With r²SCAN+rVV10, we obtain for La2CBr (R-3m) (partner: Al(001)) a work of adhesion to Al(001) (r2SCAN+rVV10) of 1.91 J/m2 and a wetting ratio with the aluminum (001) surface calculated using r2SCAN with the rVV10 van der Waals correction of 0.78.

Calculations on TaVC (P3m1) (partner: Al(001)) with r²SCAN+rVV10 yield a work of adhesion to Al(001) (r2SCAN+rVV10) of 3.46 J/m2 and a wetting ratio with the aluminum (001) surface calculated using r2SCAN with the rVV10 van der Waals correction of 1.41.

With r²SCAN+rVV10, we obtain for YGa2 (P42/mmc) (partner: Al(001)) a work of adhesion to Al(001) (r2SCAN+rVV10) of 1.93 J/m2.

Calculations on ZrNbAl6 (Cmmm) with r²SCAN+rVV10 yield a work of adhesion to Al(001) (r2SCAN+rVV10) of 3.76 J/m2.

With r²SCAN+rVV10, we obtain for HfZr4Ta2Nb3Al30 (I4mm) (partner: Al(001)) a work of adhesion to Al(001) (r2SCAN+rVV10) of 3.85 J/m2.

Calculations on Ca2HfGeO6 (Cmc21) with r²SCAN+rVV10 yield a work of adhesion to Al(001) (r2SCAN+rVV10) of 0.85 J/m2, an Al(001) interface energy σ_int from r2SCAN+rVV10 of 1.38 J/m2 and a wetting ratio with the aluminum (001) surface calculated using r2SCAN with the rVV10 van der Waals correction of 0.35.